Computed values

Formula  Space group  Method  CIE L*  CIE 1976 a* coordinate  b*  Chroma in the CIE L*a*b* colour space
ZrNiSb  F-43m  r²SCAN  70  -4  -6  7